When a sheet of GeSe (+0.5% biaxial strain in its plane) is calculated with DFT-PBE, the average nearest-neighbor distance ⟨d_NN⟩ is 2.568 angstrom, the thickness excluding van der Waals radii is 1.442 angstrom, the minimum first-shell coordination distance d_min of Ge is 2.568 angstrom and the first-shell Ge bond distance (max.) is 2.568 angstrom.
We ran PBE+D3(BJ) on Mo₃ReS₈ (Pmm2) (+0.5% uniaxial strain along [100]) and found that its first-shell Mo bond distance (max.) is 2.437 angstrom and its mean lateral strain ε_lat is -0.108 %.
When NaPbI₃ (Pm-3m) is calculated with GW (G₀W₀@PBE), the calculated smallest direct gap is 2.087 eV.
When CuAsBr4 (C2/m) (at 1 GPa) is calculated with PBE+D3(BJ), the cell length a is 12.15 angstrom, the lattice parameter b is 3.737 angstrom, the c is 6.612 angstrom, the calculated density is 5.119 g/cm^3, the average nearest-neighbor distance ⟨d_NN⟩ is 2.629 angstrom and the minimum first-shell coordination distance d_min of Br is 2.595 angstrom.
We ran EAM (force field) on W₇Ta (P-4m2) (remark: without LO-TO splitting) and found that its highest Γ-point phonon frequency is 274 1/cm.
We ran MACE-MPA-0 (machine-learned potential) on HfSiN₂O (P2₁) (remark: without LO-TO splitting) and found that its highest Γ-point phonon frequency is 809 1/cm.
When InAlO₃ (R3m) (on the lattice of GaAlO3) is calculated with DFT-PBEsol, the effective mass of electrons is 0.36 mₑ.
When TiSn2S6 (P-3m1) (+1.6% biaxial strain in the (0001) plane) is calculated with DFT (LDA), the calculated band gap is 0.3 eV.
When PbSrSn2O6 (P4/mmm) is calculated with DFT (LDA), the bulk modulus B is 175 GPa.
When CuZr (Pm-3m) is calculated with DFT-PBE, the enthalpy of formation is -0.1 eV/atom.
We ran DFT-PBE on ordered Hf₀.₂₅Ti₀.₇₅Ge₀.₅Si₁.₅ (P2) (at 3 GPa) and found that its density of states within about 0.4 eV of the Fermi energy is 0.355 states/eV per atom.
When B2 nickel monoaluminide (-2% uniaxial strain along [111]) is calculated with DFT-PBE (remark: without LO-TO splitting), the highest Γ-point phonon frequency is 320 1/cm.
We ran DFT-PBE on tetragonal zinc diphosphide (remark: doubtful: it includes the strain energy of another functional's geometry) and found that its enthalpy of formation is -0.3 eV/atom. Measurements on it find a formation enthalpy of -101.7 kJ/mol (tetragonal, 298 K).
When HfNb₂O₆ (P-3m1) is calculated with DFT-PBEsol, the enthalpy of formation is -2.9 eV/atom.
When Pb₂SnTiO₆ (P4mm) is calculated with MACE-MPA-0+D3(BJ) (machine-learned potential), the enthalpy of formation is -2.1 eV/atom.
When ordered Hf₀.₅Ti₀.₅O₂ (P-42₁m) is calculated with DFT-PBEsol, the cell length a is 4.711 angstrom, the c is 6.158 angstrom, the calculated density is 7.056 g/cm^3, the average nearest-neighbor distance ⟨d_NN⟩ is 1.968 angstrom, the minimum first-shell coordination distance d_min of O is 1.937 angstrom and the first-shell O bond distance (max.) is 2.081 angstrom. As measured, Hf0.5Ti0.5O2 (Pbcn) has a density of 7.21 g/cm³.
We ran DFT-PBE on MgY2C2 (P-6m2) (remark: doubtful) and found that its density of states within about 0.2 eV of the Fermi energy is 0.123 states/eV per atom.
We ran DFT-PBE on CrTaO₂S₂ (Cmmm) and found that its enthalpy of formation is -1.5 eV/atom.
When KSnSb (P6₃mc) is calculated with DFT-r2SCAN, the elastic tensor component C33 is 33.72 GPa, the elastic tensor component C44 is 14.51 GPa, the Poisson's ratio (Voigt–Reuss–Hill average) is 0.242, the longitudinal sound velocity v_l (polycrystalline) is 3.239 km s⁻¹, the polycrystalline transverse sound velocity is 1.891 km s⁻¹ and the Debye temperature Θ_D from the average sound velocity is 187.6 K.
When an isolated sheet of NbWS₂Te₂ (+1% biaxial strain in its plane) is calculated with DFT-r2SCAN, the average nearest-neighbor distance ⟨d_NN⟩ is 2.536 angstrom, the thickness excluding van der Waals radii is 3.326 angstrom, the minimum first-shell coordination distance d_min of Nb is 2.449 angstrom and the first-shell Nb bond distance (max.) is 2.810 angstrom.
When K₂Ge₂CS (P3m1) is calculated with SevenNet-l3i5 (machine-learned potential), the VRH shear modulus G is 24.83 GPa, the E_Hill is 61.43 GPa, the elastic tensor component C11 is 82.51 GPa, the elastic tensor component C12 is 24.72 GPa, the elastic tensor component C13 is 13.24 GPa and the elastic tensor component C33 is 83.52 GPa.
When a sheet of BiGaS3 is calculated with revPBE, the E_vac − E_CBM is 4.3 eV.
When Si₄GeC₃ (P-43m) (+1% uniaxial strain along [111]) is calculated with PW91, the calculated band gap is 0.0 eV.
When cubic perovskite silver tantalate (-2% biaxial strain in the (001) plane) is calculated with CHGNet 0.3.0 (machine-learned potential), the lowest ω_opt(Γ) (< 0 if imaginary) is -180.4 1/cm.
When stishovite (silica) (P4₂/mnm) is calculated with DFT-PBEsol, the ΔE relative to Pna21 is 61.95 meV per atom.
When FeNbO₄ (iron(III) niobate) (Cmmm) is calculated with DFT-PBEsol (remark: not the ground state), the highest spin moment of any atom is 3.727 μ_B.
We ran DFT-PBEsol on WCrO₆ (Cmm2) (+1.8% shear strain between [010] and [001]) (remark: doubtful) and found that its harmonic mean of the directional hole effective masses is 1.781 mₑ.
We ran PET-OMat-S (machine-learned potential) on Fe2Tl (Cmmm) (remark: not the ground state) and found that its enthalpy of formation is 0.6 eV/atom.
When ordered MgBr₁.₅I₀.₅ (P3m1) (+3% uniaxial strain along [11-20]) is calculated with PBE+D3(BJ), the energy relative to the unstrained structure is 3.665 meV per atom and the σ (uniaxial, tension positive) is 1.395 GPa.
When Mn₃Co₃Pt₂ (P4mm) (-1.2% uniaxial strain along [110]) is calculated with DFT-PBE (remark: not the ground state), the mean lateral strain ε_lat is 0.340 %.
We ran PET-MAD-S 1.6 (machine-learned potential) on Y₂HfNb (Pmm2) and found that its mean atomic volume is 25 Å³/atom.
We ran DFT-PBEsol on Sr₃NCl₃ (Pm-3m) and found that its effective mass of electrons is 0.43 mₑ.